Formula & Symmetry & Case & expt. & Theory & Remark & Result \\
\hline
YSc$_{4}$(110) surface & #139 & 7.0-Å-thick slab & - & DFT-LDA & - & density of states within about 0.2 eV of the Fermi level 2.726 states/eV per atom \\
Mg$_{2}$In$_{9}$Ga & #123 & neutral indium interstitial, supercell size: 24 atoms, reference: pure elements & - & mBEEF & doubtful: it includes the strain energy of another functional's geometry & formation energy 0.03 eV \\
ZnO(001) surface & #62 & 5.2-Å-thick slab & ZnO (P63mc): ionisation energy 7.92 eV & DFT (r2SCAN) & - & ionization energy 5.44 eV \\
BaPt$_{2}$Zn$_{2}$(100) surface & #139 & 4.3-Å-thick slab & - & DFT (PBEsol) & - & work function 3.57 eV \\
Nb$_{5}$Pd$_{2}$(100) surface & #139 & 8.2-Å-thick slab & - & DFT (PBEsol) & - & work function 3.96 eV \\
Ag$_{5}$Al$_{2}$ & #139 & - & - & DFT (r2SCAN) & - & lattice constant a 3.041 Å; lattice constant c 25.10 Å; density 8.489 g/cm³; mean distance to the nearest neighbour 2.753 Å; shortest distance between two atoms 2.729 Å \\
ThSi2-type YSi$_{2}$ & #141 & lanthanum substituting for yttrium, substitution level 1/10 & - & rev-vdW-DF2 & doubtful: it includes the strain energy of another functional's geometry & substitution energy -0.10 eV \\
Zr$_{3}$O(11$\bar{2}$0) surface & #182 & 14.0-Å-thick slab & - & hybrid DFT (HSE06) & - & density of states within about 0.2 eV of the Fermi level 0.550 states/eV per atom \\
Ge$_{2}$Bi$_{3}$SbTe$_{8}$ & #6 & - & - & r²SCAN+rVV10 & - & mean electron effective mass 0.12 m_e \\
Sc2HfIr9 & P4/mmm & Cu substituting for Ir (site 1 of 4), 1 in 18 & - & hybrid DFT (HSE06) & - & density of states within about 0.4 eV of the Fermi level 0.639 states/eV per atom \\
HgTe & P3221 & Co substituting for Hg, 8.33% Co & - & PBEsol+SOC & doubtful: the moment doesn't fit the electron count, so bands are partly filled on this k-mesh & net spin moment of the cell 2.623 μB; largest spin moment on one atom 1.736 μB; largest orbital moment on one atom, in size 0.169 μB \\
MnP-type PdSi(110) surface & #62 & 7.3-Å-thick slab & - & DFT (r2SCAN) & - & density of states within about 0.2 eV of the Fermi level 0.288 states/eV per atom \\
cubic Zr$_{3}$N$_{4}$ & - & manganese substituting for zirconium, substitution level 1/12 & - & rSCAN & doubtful: the moment doesn't fit the electron count, so bands are partly filled on this k-mesh & net spin moment of the cell 3.824 μB; largest spin moment on one atom 3.644 μB \\
MgSc2Zn & P4/mmm & neutral Sc-on-Mg antisite, 32-atom cell, from the pure elements & - & optPBE-vdW & doubtful: it includes the strain energy of another functional's geometry & formation energy 0.63 eV \\
Zr4I4Br3Cl & P1 & - & - & r²SCAN+D3(BJ) & - & density 5.392 g/cm³; mean distance to the nearest neighbour 2.775 Å; lattice constant a 7.219 Å; lattice constant b 7.529 Å; lattice constant c 7.686 Å; mean distance from Cl to its 3 nearest neighbours 2.626 Å \\
double perovskite La$_{2}$ZnPtO$_{6}$(010) surface & - & 11.4-Å-thick slab & - & MACE-MPA-0+D3(BJ) (machine-learned potential) & - & surface energy 1.48 J/m2 \\